{"formula": "InAgGeSe4", "sg": "I-4", "case": "uniaxial [001] strain of +0.5%", "xc": "DFT-PBEsol", "remark": "without LO-TO splitting", "maximum zone-center phonon frequency (no LO-TO splitting) [cm⁻¹]": 270}
{"formula": "FeRe3B4", "sg": "Pm", "xc": "DFT (r2SCAN)", "theoretical VBM–CBM gap [eV]": 0.00}
{"formula": "ZnCuGe", "sg": "F-43m", "xc": "rev-vdW-DF2", "mean density of states in a window of roughly ±0.2 eV centred on EF [states/eV per atom]": 0.324, "mean carrier speed at the Fermi energy [10⁵ m/s]": 10.75}
{"formula": "InZnPt", "sg": "F-43m", "xc": "hybrid DFT (HSE06)", "bulk modulus B [GPa]": 104}